Computed values

Formula; Space group; Functional; Remark; Result
orthorhombic Ag2AlCaGa; Imm2; r²SCAN; -; "elastic tensor component C11 79.6 GPa; elastic tensor component C12 43.4 GPa; elastic tensor component C13 67.9 GPa; elastic tensor component C22 79.3 GPa; elastic tensor component C23 66.5 GPa; elastic tensor component C33 99.8 GPa"
monoclinic SiC2N6H12F6; C2/m; r2SCAN+rVV10 shifted to the HSE06 gap; -; "direct optical absorption onset E_onset at 1 μm⁻¹ 6.76 eV; computed offset of the absorption onset above the band gap 0.03 eV; direct optical absorption onset E_onset at 10 μm⁻¹ 7.11 eV; α_dir(589 nm) 0.00 per μm; ideal solar conversion efficiency of a 0.5 micron thick PV cell without phonon-assisted absorption 0.0 %"
tetragonal AsLaPPd2; P4/nmm; r²SCAN; -; "average QTAIM atomic volume of La 21.0 Å^3; average QTAIM atomic volume of Pd 18.1 Å^3; average QTAIM atomic volume of As 18.7 Å^3; average QTAIM atomic volume of P 18.2 Å^3"
Tb2MgPd2; P4/mbm; r²SCAN; -; "average QTAIM atomic volume of Tb 18.5 Å^3; average QTAIM atomic volume of Mg 12.4 Å^3; average QTAIM atomic volume of Pd 30.8 Å^3"
Nb2Ru3Ir3; Pmmm; r²SCAN; metallic, and in good metals electrons carry most of the heat; "ratio of bulk to shear moduli (K/G) 1.89; longitudinal sound velocity vL 5.95 km/s; transverse sound velocity 3.31 km/s; average sound velocity 3.69 km/s; Debye temperature (ΘD) 449 K; minimum lattice thermal conductivity 1.2 W/(m·K)"
rhombohedral AuBi6Rh; R-3; r2SCAN+rVV10; -; ρλ figure of merit along the worst transport axis 25.8 ×10⁻¹⁶ Ω m²
monoclinic Fe2I8Ir; Cm; r2SCAN+U+rVV10; -; "energy above hull (E_hull) 105 meV/atom; ρ 5.47 g/cm^3; DFT+SOC formation energy -0.187 eV atom⁻¹"
Sr2GeF8; C2/m; r²SCAN; elastically unstable; "elastic tensor component C44 14.9 GPa; elastic tensor component C55 46.7 GPa; elastic tensor component C66 5.6 GPa; elastic tensor component C15 -8.8 GPa; elastic tensor component C25 12.0 GPa; elastic tensor component C35 -0.7 GPa"
tetragonal CuInO3SSr2; P4/nmm; r²SCAN; -; "3d orbital population per Cu atom (occupied states) 9.8; normalized first moment of the occupied Cu 3d projected density of states about the VBM -1.88 eV; 5s orbital population per In atom (occupied states) 0.5; normalized first moment of the occupied In 5s projected density of states about the VBM -6.54 eV; 5p orbital population per In atom (occupied states) 0.8; normalized first moment of the occupied In 5p projected density of states about the VBM -4.40 eV"
orthorhombic Ca7InN4; Pbam; HSE06; -; computed band gap 0.00 eV
Y2Ni3CuGa4; P-4m2; r²SCAN; -; "principal component of the electric field gradient at the yttrium site 3.50 ×10²¹ V/m²; quadrupole asymmetry parameter for yttrium 0.20; principal component of the electric field gradient at the copper site 1.95 ×10²¹ V/m²; quadrupole asymmetry parameter for copper 0.00; magnitude of the Cu quadrupole coupling constant 10.4 MHz; highest pure quadrupole resonance frequency of copper 5.18 MHz"
beta-Al2O5Ti; -; r²SCAN; -; "ratio of bulk to shear moduli (K/G) 1.93; longitudinal sound velocity vL 9.59 km/s; transverse sound velocity 5.31 km/s; average sound velocity 5.91 km/s; Debye temperature (ΘD) 813 K; minimum lattice thermal conductivity 2.4 W/(m·K)"
Y2PdAg; P4/mmm; r²SCAN; -; "shortest Y–Pd bond length 3.04 angstrom; shortest Y–Ag bond length 3.13 angstrom"
hexagonal Ge2RhSc3Zn3; P-62m; r²SCAN; -; ρλ figure of merit along the worst transport axis 20.6 ×10⁻¹⁶ Ω m²
monoclinic CrMg2O6Ta; P21/m; r2SCAN+U; -; "dE_g/dP -7.2 meV/GPa; computed band gap volume deformation potential 1.38 eV; computed dE_g^dir/d ln V 1.37 eV; slope of ln(magnetic moment) vs. ln(volume) 0.16; modulus of hydrostatic compression 191 GPa"
monoclinic C5Ca2Ni3Sr2; C2/m; r²SCAN; -; "average QTAIM atomic volume of Sr 18.9 Å^3; average QTAIM atomic volume of Ca 14.0 Å^3; average QTAIM atomic volume of Ni 18.9 Å^3; average QTAIM atomic volume of C 15.0 Å^3"